First-principles data

| Formula | Space group | System | Functional | Remark | Result |
|---|---|---|---|---|---|
| the reactant complex of the gas-phase reaction Hf(N(CH3)2)4 + C6H5OH → Hf(OC6H5)(N(CH3)2)3 + HN(CH3)2 | - | singlet; second reactant: a molecular model of a phenolic hydroxyl; surface modeled: an oxidised carbon mask, or a resist | ωB97X-D3(BJ) | - | interatomic distance R(Hf-N) for the bond cleaved during the reaction 2.11 angstrom; Mayer bond order (MBO) of the Hf–N bond cleaved during the reaction 0.81; interatomic distance R(H-O) for the bond cleaved during the reaction 1.00 angstrom; Mayer bond order (MBO) of the H–O bond cleaved during the reaction 0.88; separation of the hafnium and oxygen atoms between which the reaction forms a bond 3.46 angstrom; bond order (Mayer) of the Hf–O bond formed on going from reactants to products 0.08 |
| O-site vacancy at the (010)-plane 180° domain wall in Pca2₁ orthorhombic HfO₂ | - | with the tetragonal pattern reversed and the polar layers in register, which is locally Pbca, at -2% biaxial strain across the polar axis, charge +2, defect at (0.25, 0.75, 0.25) of the non-polar parent's cell, 3-fold O site, one defect per 52 Å² of wall | r2SCAN+rVV10 | not checked against measurements; uncorrected for its images' field, which can attract the wall | energy of attraction between the defect and the domain wall (negative if they repel) -0.004 eV; absolute value of the defect energy difference between the two domains 0.000 eV |
| alpha-Al₂O₃ | - | Ta substituting for Al, charge -1, spin 3/2, about C3 symmetry, nucleus: Al with 6 O at 1.84 to 2.01 Å, 3.51 Å from the atom with the most spin, mean of 3 alike | DD-PBE0 on HSE06 geometries | the isotropic part lacks core polarization | ²⁷Al Fermi contact coupling A_iso 7.93 MHz; axial part b of the aluminum-27 hyperfine interaction (A∥ = A_iso + 2b) 0.67 MHz |
| bare (110)-oriented tungsten surface | - | surface W atom (bonded to 10 W, and to Sn of the adsorbate; level with the adsorbate-free surface's top heavy atom) beside intact adsorbed Sn(NMe2)4, coverage 0.88 per nm² | r2SCAN+rVV10 | at best metastable, as a reacted form is lower | d_min(W–W) 2.65 angstrom; longest W-W bond distance 3.22 angstrom; substrate–adsorbate bond distance d(W–Sn) 3.40 angstrom |
| aqueous scission of the Si-Si bond in Si(OH)₂-Si by water, assisted by H₃PO₄, on the edge of a 10-atom silicon cage terminated with H, a cluster model of Si (100) | - | 3 further explicit waters, etchant at 1 mol/L, associative path | LC-ωPBE-D3(BJ)/SMD//B3LYP-D4 | this method missed its lab check | largest free energy barrier at 25 °C measured from the reactants or any preceding minimum 99.0 kJ mol⁻¹; decadic logarithm of the Eyring–Polanyi rate per bond in s⁻¹ at 25 °C with etchant at 1 mol dm⁻³ -4.6 |
| (111)-oriented bixbyite Sc₂O₃ with a clean surface | - | reaction Sc(OCH3)2* + CH3OH(g) → Sc(OCH3)3* + H* (on O) at a top Sc atom (originally bonded to 5 O), 1.67 nm² cell | HSE06-D3(BJ)//r2SCAN+rVV10 | not checked against measurements; a state may be metastable | ΔE_rxn for the ligand-uptake step -1.19 eV |
| an extra Ag atom in silicon-rich hydrogenated amorphous silicon nitride (SiN:H) with 13% H | - | charge +2, mean over cells' lowest sites | r²SCAN | the glass is a bond-switching model; charge or spin leaves the guest in some cells | total spin magnetic moment 1 μ_B |
| amorphous In-Zn oxide (In:Zn = 1:2) | - | Zn atom (neighbours O at 1.83, 1.88 and 1.99 Å; nearest metal Zn at 2.88 Å; 2.19 Å from the defect) at an O vacancy (charge +2; the missing O was bonded to 2 In and 1 Zn; nearest metals In at 2.1 Å, Zn at 2.2 Å, In at 2.3 Å, Zn at 2.6 Å and Zn at 3.2 Å) | LAK ΔSCF on r2SCAN geometries | not checked against measurements; a learned potential made the glass; without the cell's charged background, about 0.2 eV higher per unit of positive charge | Zn 2p XPS binding energy shift vs. the mean over Zn atoms in the defect-free film 1.07 eV |
| zincblende SiGe | F4̄3m, cubic | Co substituting for Si, an ordered alloy, charge -2, spin 3/2, about Td symmetry | r2SCAN on HSE06 geometries | - | sum of Co atomic spin populations 2.18 electrons; sum of Ge atomic spin populations 0.45 electrons; sum of Si atomic spin populations 0.37 electrons |
| YCl₃···(CH₃)₂NNH₂ reactant complex on the gas-phase protonolysis pathway to Y(CH₃N(CH₃)NH)Cl₂ + HCl | - | singlet | r2SCAN-D4//ωB97X-D3(BJ) | not checked against measurements | H − H(separated reactants) at 298 K -173.7 kJ mol⁻¹ |
| amorphous In-Ga oxide (In:Ga = 1:5) | - | Ga atom (neighbours O at 1.81, 1.83, 1.83 and 1.88 Å; nearest metal Ga at 2.99 Å; 2.67 Å from the defect) at interstitial H (charge +1; as a hydroxyl; nearest metals Ga at 2.4 Å, Ga at 2.5 Å, Ga at 2.7 Å, Ga at 2.7 Å and In at 3.5 Å) | r²SCAN | not checked against measurements; a learned potential made the glass; includes a lasting rearrangement of the glass; without the cell's charged background, about 0.2 eV higher per unit of positive charge; with the core hole its sign may differ | ΔEB(Ga 1s, initial state) with respect to the pristine-film Ga average -0.20 eV; initial-state contribution to the Ga 1s binding energy shift, referenced to the same atom with no defect present 0.21 eV |
| SiO₂ on Si₀.₅Ge₀.₅(001) coherently strained to Si | - | Si dangling bond (backed by two Si and one Ge, a model of the Pb1 centre) near the interface, 1.0 Å into the Si0.5Ge0.5 from interface 1, total charge 0, reaction: Si• + HF → Si-F + H | HISS | one path at one site in one model; a route with other bond changes is lower; the released atom ends up bonded, not free; not checked against measurements | ΔE‡ (forward) 2.01 eV; reverse barrier 1.70 eV |